Computed values

Crystal  Space group  Method  Remark  Result
CdPbSe4Sn2  P2/m  DFT (r2SCAN)  -  volume 26.8 Å³ per atom
InN2SnZr4  P-6m2  r²SCAN+D3(BJ)-ATM  -  volume 17.2 Å³ per atom
H8HfZr3  I4/mmm  LAK  -  density of states within about 0.4 eV of the Fermi level 0.205 states/eV per atom
Al3Pt4Ti  I4/mmm  N12  without LO-TO splitting  highest zone-center phonon 376 cm⁻¹
F6HfHg  Fm-3m  hybrid DFT (HSE06)  -  volume 19.8 Å³ per atom
TeS  P63/mmc  DFT-PBEsol  doubtful  mean Fermi velocity 6.478 10⁵ m/s
BaO8Sr  C2  vdW-DF2  -  density of states within about 0.4 eV of the Fermi level 1.178 states/eV per atom; energy of mixing from BaO4 and SrO4 in the C2/c structure 9.423 meV/atom
HfO6Pb2Sn  Imm2  PBEsol+U  -  hole mass (harmonic mean over directions) 1.602 m_e